Computed values

amorphous phase of In-Ga-Zn-O with 2:1:2 cation stoichiometry, O atom (neighbours Zn at 1.91 Å (which has 4 O), In at 2.14 Å (5 O), In at 2.21 Å (6 O), Zn at 2.24 Å (5 O)), pristine, quenched model 2
functional: HSE06 ΔSCF on r2SCAN geometries
remark: not checked against measurements; a learned potential made the glass
ΔBE(O 1s) relative to the O mean in the defect-free film: -0.47 eV

SiO2-capped Si0.75Ge0.25(001) pseudomorphically strained to silicon, O atom (bonded to 2 Si at 1.62 to 1.64 Å with an angle of 133°; 3.4 Å from the defect's centre; 3.0 Å into the amorphous SiO2 from the interface) at an O vacancy (charge 0; 0.7 Å into the amorphous SiO2 from the interface) in a stack
functional: HSE06 ΔSCF
remark: atoms' shifts narrowly missed their lab check; one small model of the interface; the alloy is an ordered stand-in
O 1s XPS peak shift toward higher binding energy from the average position inside the amorphous SiO2 before the defect is introduced: -0.19 eV

bilayer model 2 of a-SiO2 on top of a-InGaZnO4, O atom (bonded to 1 Si at 1.60 Å and 1 Zn at 1.91 Å with an angle of 124°; 3.2 Å from the defect's centre; 0.1 Å into the amorphous SiO2 from the interface) at an O vacancy with added 2 F (charge 0; 1.5 Å into the amorphous InGaZnO4 from the interface) in a stack
functional: r2SCAN ΔSCF on HSE06 geometries
remark: atoms' shifts narrowly missed their lab check; one small model of the interface; includes a wider rearrangement of the stack
defect-induced shift in the O 1s binding energy of the same atom: -0.65 eV

indium gallium zinc oxide (P2/m, No. 10), Mg-for-Zn substitution neighboring a Ga antisite on the Zn site, Ga and Zn ordered in rows, charge +1, atom: O with 3 Ga at 1.86 to 2.37 Å and 1 Mg at 1.99 Å, 1.9 Å from the defect
functional: HSE06 ΔSCF on r2SCAN geometries
remark: such values missed their lab check
O 1s BE shift referenced to the same crystallographic site in the pristine host: 0.68 eV
O 1s core-level binding energy shift relative to the average over O sites in the perfect crystal: 0.75 eV

a-Al2O3/a-In3GaZn2O8 stack, O atom (bonded to 1 Ga at 1.86 Å, 1 Zn at 1.98 Å and 1 In at 2.12 Å; 1.1 Å into the amorphous In3GaZn2O8 from the interface) in a stack
functional: r2SCAN ΔSCF on HSE06 geometries
remark: atoms' shifts narrowly missed their lab check; one small model of the interface
E_B − ⟨E_B⟩ for O 1s (average taken inside the amorphous In3GaZn2O8): 0.12 eV

hydroxylated alpha-phase Al2O3 (0001) with 15.3 × 10¹⁴ bridging OH groups per cm², O atom (in C2H7OSi; bonded to H and Si; accepting an H bond from O, donating an H bond to O) of the adsorbed product of the step O-SiMe2(NMe2)* + H2O → O-SiMe2(OH)* + HNMe2 (earlier: SiMe2(NMe2)2 binds at O-H and loses NMe2 as HNMe2), adsorption density 0.73 nm⁻²
functional: HSE06 ΔSCF on r2SCAN+rVV10 geometries
remark: not checked against measurements; the product may have lower forms
O 1s core-level shift with respect to O bound to 2 H atoms in gaseous H2O: -3.84 eV

amorphous phase of In-Ga-Zn-O with 3:2:1 cation stoichiometry, O atom (neighbours In at 2.08 Å (which has 4 O), In at 2.10 Å (6 O), In at 2.11 Å (5 O), In at 2.23 Å (6 O); 2.82 Å from the defect) at an O vacancy (charge +2; the missing O was bonded to 4 In; nearest metals In at 2.4 Å, In at 2.6 Å, In at 2.6 Å, In at 2.7 Å and Ga at 3.8 Å)
functional: HSE06 ΔSCF on r2SCAN geometries
remark: not checked against measurements; a learned potential made the glass; without the cell's charged background, about 0.2 eV higher per unit of positive charge
ΔBE(O 1s) relative to the O mean in the defect-free film: 0.04 eV

HfO2/Si(001) stack, O atom (bonded to 2 Si at 1.66 to 1.67 Å with an angle of 141°; 0.1 Å into the amorphous HfO2 from the interface) in a stack
functional: PBEsol ΔSCF on HSE06 geometries
remark: atoms' shifts narrowly missed their lab check; one small model of the interface
E_B − ⟨E_B⟩ for O 1s (average taken inside the amorphous HfO2): 0.89 eV
O 1s binding-energy shift in the initial-state approximation, referenced to the mean line inside the amorphous HfO2 layer: 0.81 eV
total minus initial-state O 1s core-level shift (both relative to the mean line inside the amorphous HfO2): 0.08 eV

amorphous indium-zinc oxide (1:3 In:Zn), O atom (of those within 4 Å) whose 1s level changes most at an O vacancy holding two H (charge 0)
functional: LAK ΔSCF on r2SCAN geometries
remark: not checked against measurements; a learned potential made the glass; some sites include a lasting rearrangement of the glass
O 1s XPS binding-energy shift from the element's mean in the defect-free film (4-site average): -0.16 eV
O 1s core-level binding energy shift relative to the O average in the defect-free film (minimum over 4 sites): -0.43 eV
XPS binding-energy shift of O 1s from the oxygen average in the defect-free film (highest value among 4 sites): 0.07 eV
site-to-site variation (1σ) in the O 1s core-level shift across 4 sites: 0.25 eV

F-terminated Si(100)-(2×1) (one F per dimer atom), O atom (in C7H5CoO2; bonded to C) of reacted CoCp(CO)2 (inserted into a surface Si-Si bond), adsorption density 0.85 nm⁻²
functional: r2SCAN ΔSCF on r2SCAN+rVV10 geometries
remark: not checked against measurements; other products may be lower
core-level O 1s binding-energy shift (relative to O bonded to C in gaseous CoCp(CO)2): -0.37 eV
initial-state part of the O 1s shift (relative to O bonded to C in gaseous CoCp(CO)2): 1.17 eV
final-state (screening) part of the O 1s shift (relative to O bonded to C in gaseous CoCp(CO)2): -1.54 eV

HfO2/SiO2 on Si(001), O atom (bonded to 3 Hf at 1.97 to 2.27 Å; 3.6 Å into the amorphous HfO2 from the SiO2/HfO2 interface nearest the channel's lower face) in a stack
functional: PBEsol ΔSCF on HSE06 geometries
remark: atoms' shifts narrowly missed their lab check; one small model of the interface; a final state kept from drawing electrons into an empty level; includes this model's interface dipole
O 1s binding energy shift with respect to the average peak position within the amorphous SiO2 on the upper surface of the channel: -1.29 eV
O 1s ΔBE (initial-state part, ref. mean BE inside a-SiO2 on the top side of the channel): 0.01 eV
core-hole relaxation part of the O 1s chemical shift with respect to the interior average of the amorphous SiO2 on the channel's upper surface: -1.30 eV

amorphous phase of In-Ga-Zn-O with 1:3:2 cation stoichiometry, O atom (of a hydroxyl; neighbours Ga at 1.94 Å (which has 5 O), Zn at 2.00 Å (4 O); H at 0.969 Å; 0.97 Å from the defect) at interstitial H (charge -1; as a hydroxyl; nearest metals Ga at 2.4 Å, Zn at 2.5 Å, In at 3.1 Å, Ga at 3.4 Å and Zn at 3.7 Å)
functional: LAK ΔSCF on r2SCAN geometries
remark: a learned potential made the glass; it may ionize in a larger cell; metals trap two of the electrons, and in HSE06 such forms are almost never as stable as charge +1; without the cell's charged background, about 0.2 eV higher per unit of positive charge
ΔBE(O 1s) relative to the O mean in the defect-free film: 1.19 eV

hafnon (hafnium(IV) silicate), Y-for-Hf substitution, charge -1, atom: O with 1 Si at 1.60 Å, 1 Hf at 2.17 Å and 1 Y at 2.22 Å, 2.2 Å from the defect
functional: r2SCAN ΔSCF
remark: such values missed their lab check
O 1s binding energy shift with respect to the pristine bulk: -0.66 eV
initial-state O 1s binding-energy shift with respect to the pristine crystal: -0.77 eV
screening contribution to the O 1s binding-energy shift with respect to the pristine crystal: 0.11 eV

monoclinic HfO2 (P21/c), vacancy of O next to a vacancy of O, charge 0, on the O site with 4 Hf at 2.14 to 2.25 Å, atom: O with 4 Hf at 2.11 to 2.29 Å, 2.5 Å from the defect
functional: HSE06 ΔSCF on r2SCAN geometries
remark: such values missed their lab check
O 1s BE shift referenced to the same crystallographic site in the pristine host: 0.04 eV
O 1s core-level binding energy shift relative to the average over O sites in the perfect crystal: 0.30 eV

monoclinic zirconium(IV) oxide, Be-for-Zr substitution, charge -2, atom: O with 3 Zr at 2.06 to 2.15 Å, 2.4 Å from the defect
functional: r2SCAN ΔSCF
remark: such values missed their lab check
O 1s BE shift referenced to the same crystallographic site in the pristine host: -0.99 eV
O 1s core-level binding energy shift relative to the average over O sites in the perfect crystal: -0.77 eV
initial-state contribution to the O 1s core-level shift relative to the same site in the perfect crystal: -0.95 eV
core-hole screening component of the oxygen 1s XPS chemical shift vs. the same crystallographic site in the defect-free crystal: -0.04 eV

a-Al2O3/a-InGaZn4O7 stack, O atom (bonded to 1 Al at 1.71 Å and 2 Zn at 1.90 to 1.93 Å; 4.3 Å from the defect's centre; 0.1 Å into the amorphous Al2O3 from the interface) at an O vacancy with 2 N in place of 2 O beside it (charge 0; 1.3 Å into the amorphous Al2O3 from the interface) in a stack
functional: r2SCAN ΔSCF on HSE06 geometries
remark: atoms' shifts narrowly missed their lab check; one small model of the interface; includes a wider rearrangement of the stack; atoms move off their sites
defect-induced shift in the O 1s binding energy of the same atom: 0.02 eV

monoclinic HfO2(010) film with Mo(110) top and bottom electrodes and 5.6 × 10¹⁴ cm⁻² of extra oxygen, O atom (bonded to 1 Mo at 2.02 Å and 2 Hf at 2.04 to 2.05 Å; 1.9 Å into the monoclinic HfO2(010) from the electrode's outer plane) in a stack
functional: LAK ΔSCF on r2SCAN geometries
remark: atoms' shifts narrowly missed their lab check; one small model of the interface; the shift's zero is unsure by a few tenths of an eV
O 1s core-level shift with respect to the mean binding energy 3–5.5 Å from the metal in m-HfO2(010): -0.67 eV

Si(001)–SiO2 interface model 3, O atom (bonded to 2 Si at 1.63 to 1.64 Å with an angle of 131°; 5.3 Å from the defect's centre; 1.6 Å into the amorphous SiO2 from the interface) at a regular Si-Si bond with added F (charge +1; 0.6 Å into the Si from the interface) in a stack
functional: HSE06 ΔSCF
remark: atoms' shifts narrowly missed their lab check; one small model of the interface; the passivant doesn't stay bonded at the defect; the named bond stays whole, and another breaks
defect-induced shift in the O 1s binding energy of the same atom: 0.34 eV

bare Ru(0001) slab, O atom (bonded to C, and to Ru of the surface) of intact adsorbed EtCOOH, adsorption density 0.99 nm⁻²
functional: RPBE ΔSCF on r2SCAN+rVV10 geometries
remark: not checked against measurements
core-level O 1s binding-energy shift (relative to O bonded to C in gaseous EtCOOH, after adding the adsorbate-free surface's work function): -0.92 eV

amorphous HfO2 on amorphous InGa3Zn2O8, mean line of the regular O atoms inside the amorphous HfO2 in a stack
functional: PBEsol ΔSCF on HSE06 geometries
remark: one small model of the interface; includes this model's interface dipole
E_B − ⟨E_B⟩ for O 1s (average taken inside the amorphous InGa3Zn2O8): -0.74 eV

a-ZrO2/a-Al2O3 stack, O atom (bonded to 3 Al at 1.78 to 1.84 Å; 3.4 Å from the defect's centre; 4.6 Å into the amorphous Al2O3 from the interface) at an O vacancy (charge +2; 5.2 Å into the amorphous Al2O3 from the interface) in a stack
functional: PBEsol ΔSCF on HSE06 geometries
remark: atoms' shifts narrowly missed their lab check; one small model of the interface; includes a wider rearrangement of the stack
defect-induced shift in the O 1s binding energy of the same atom: 1.64 eV
initial-state part of the defect-induced O 1s BE shift (same atom, with vs. without the defect): 1.39 eV
final-state contribution to the O 1s core-level shift relative to the same atom without the defect: 0.25 eV

a-ZrO2/a-SiO2 stack, O atom (bonded to 4 Zr at 2.05 to 2.57 Å; 4.8 Å into the amorphous ZrO2 from the interface) in a stack
functional: PBEsol ΔSCF on HSE06 geometries
remark: atoms' shifts narrowly missed their lab check; one small model of the interface
E_B − ⟨E_B⟩ for O 1s (average taken inside the amorphous ZrO2): -0.01 eV
O 1s binding-energy shift in the initial-state approximation, referenced to the mean line inside the amorphous ZrO2 layer: -0.04 eV
total minus initial-state O 1s core-level shift (both relative to the mean line inside the amorphous ZrO2): 0.03 eV

amorphous In-Ga-Zn oxide (In:Ga:Zn = 1:2:1), O atom (neighbours Ga at 1.83 Å (which has 4 O), Ga at 1.91 Å (4 O), Zn at 2.02 Å (4 O); 2.09 Å from the defect) at an O vacancy holding one H (charge +1; as H on metal; the missing O was bonded to 1 In, 2 Ga and 1 Zn; nearest metals Ga at 1.8 Å, Ga at 2.1 Å, In at 2.2 Å, Zn at 2.4 Å and Zn at 3.6 Å)
functional: r2SCAN ΔSCF
remark: not checked against measurements; a learned potential made the glass; without the cell's charged background, about 0.2 eV higher per unit of positive charge
ΔBE(O 1s) relative to the O mean in the defect-free film: -0.01 eV

a-HfO2/a-InGaZn4O7 stack, O atom (bonded to 3 Hf at 1.95 to 2.24 Å; 5.6 Å into the amorphous HfO2 from the interface) in a stack
functional: PBEsol ΔSCF on HSE06 geometries
remark: atoms' shifts narrowly missed their lab check; one small model of the interface; includes this model's interface dipole
E_B − ⟨E_B⟩ for O 1s (average taken inside the amorphous InGaZn4O7): -0.16 eV
O 1s binding-energy shift in the initial-state approximation, referenced to the mean line inside the amorphous InGaZn4O7 layer: -0.57 eV
total minus initial-state O 1s core-level shift (both relative to the mean line inside the amorphous InGaZn4O7): 0.41 eV

amorphous Al2O3 between Mo(110) electrodes with 6.2 more O per nm², O atom (bonded to 1 Al at 1.75 Å and 2 Mo at 2.01 to 2.20 Å; 1.7 Å into the amorphous Al2O3 from the electrode's outer plane) in a stack
functional: r2SCAN ΔSCF
remark: atoms' shifts narrowly missed their lab check; one small model of the interface; the stack has a lower, rebuilt form; the shift's zero is unsure by a few tenths of an eV
oxygen 1s binding energy minus its average over the amorphous Al2O3 region 3 to 5.5 Å away from the metal: -1.85 eV

dried a-SiO2 with strained, exposed Si atoms and 1.4 free OH groups per nm², O atom (bonded to C, and to Si of the surface) of intact adsorbed EtCOOH, adsorption density 0.69 nm⁻²
functional: PBEsol ΔSCF on r2SCAN+rVV10 geometries
remark: not checked against measurements; one small patch, and a learned potential made the glass; the surface is metastable, as it has a lower form; at best metastable, as a reacted form is lower
core-level O 1s binding-energy shift (relative to O bonded to C in gaseous EtCOOH): 1.58 eV

amorphous phase of In-Ga-Zn-O with 1:1:2 cation stoichiometry, O atom (neighbours Zn at 1.84 Å (which has 4 O), Zn at 1.98 Å (4 O), Zn at 2.03 Å (4 O), In at 2.24 Å (5 O); 2.6 Å from the defect) at an O vacancy holding two H (charge 0; as two H on metals; the missing O was bonded to 2 In and 2 Zn; nearest metals Zn at 2.1 Å, Zn at 2.2 Å, In at 2.2 Å, In at 2.5 Å and Zn at 3.5 Å)
functional: HSE06 ΔSCF on r2SCAN geometries
remark: not checked against measurements; a learned potential made the glass
ΔBE(O 1s) relative to the O mean in the defect-free film: -0.42 eV

TiN(001)/a-SiO2/TiN(001) MIM structure with 1.7 added oxygen atoms per nm², O atom (bonded to 2 Si at 1.64 to 1.67 Å with an angle of 94°; 4.2 Å into the amorphous SiO2 from the electrode's outer plane) in a stack
functional: PBEsol ΔSCF on r2SCAN geometries
remark: atoms' shifts narrowly missed their lab check; one small model of the interface; the shift's zero is unsure by a few tenths of an eV
oxygen 1s binding energy minus its average over the amorphous SiO2 region 3 to 5.5 Å away from the metal: -0.21 eV
O 1s binding energy shift due to initial-state effects, relative to the mean over O atoms in the amorphous SiO2 lying 3 to 5.5 Å from the metal: -0.12 eV
final-state contribution to the O 1s core-level shift relative to the mean line in amorphous SiO2 3 to 5.5 Å from the metal: -0.09 eV

amorphous phase of In-Ga-Zn-O with 3:1:1 cation stoichiometry, O atom (neighbours In at 2.18 Å (which has 5 O), In at 2.22 Å (5 O), In at 2.36 Å (6 O), In at 2.39 Å (5 O); 2.61 Å from the defect) at an O vacancy holding one H (charge +1; as H on metal; the missing O was bonded to 3 In and 1 Ga; nearest metals Ga at 2.0 Å, In at 2.3 Å, In at 2.4 Å, In at 2.5 Å and In at 2.9 Å)
functional: r2SCAN ΔSCF
remark: not checked against measurements; a learned potential made the glass; without the cell's charged background, about 0.2 eV higher per unit of positive charge
ΔBE(O 1s) relative to the O mean in the defect-free film: -0.24 eV

bare hexagonal La2O3(0001), surface O atom (bonded to H and 3 La; 0.4 Å above the adsorbate-free surface's top heavy atom) beside reacted acetic acid (split into C2H3O2 (on La) and H (on O)), coverage 0.83 per nm²
functional: PBEsol ΔSCF on r2SCAN+rVV10 geometries
remark: its lab check passed, but had no case like this; the substrate's O line converged slowly; other products may be lower; a little less sure, as it converged slowly
E_B(O 1s) − E_B(substrate O 1s): 2.57 eV

amorphous Si3N4 with areal densities of 4.3 × 10¹⁴ NH2/cm² and 4.3 × 10¹⁴ NH/cm², O atom (in C6MoO6; bonded to C; 5.1 Å above the adsorbate-free surface's top heavy atom) of reacted Mo(CO)6 (turned into C6H2MoNO6 (with NH2 from the slab, on Si)), adsorption density 0.86 nm⁻²
functional: PBEsol ΔSCF on r2SCAN+rVV10 geometries
remark: not checked against measurements; one small patch, and a learned potential made the glass; the surface is metastable, as it has a lower form; other products may be lower
core-level O 1s binding-energy shift (relative to O bonded to C in gaseous hexacarbonylmolybdenum): -3.01 eV

fluorinated wurtzite ZnO(10-10), with 11.9 F per nm², O atom (in CHO2; bonded to C, and to Zn of the surface) of reacted HCOOH (split into CHO2 (on Zn) and H (on O)), coverage 0.75 per nm²
functional: HSE06 ΔSCF on r2SCAN+rVV10 geometries
remark: not checked against measurements; the surface is metastable, as it has a lower form; other products may be lower
ΔE_B(O 1s) relative to C-bonded O in HCOOH gas: -0.04 eV